With optB88-vdW//rev-vdW-DF2, we obtain for the reaction Ru(cymene)(chd)* → Ru(chd)* + cymene* on Ru(0001) precovered with 10.1 H per nm² (1.59 nm² cell, chd: 1,3-cyclohexadiene, cymene: p-cymene) (remark: the same calculation in rev-vdW-DF2 missed its lab check on clean surfaces' barriers; the search may have missed a lower arrangement of the layer; the path may rise further; only an estimate, as no saddle converged) a transition-state energy relative to the adsorbed reactant of 0.95 eV.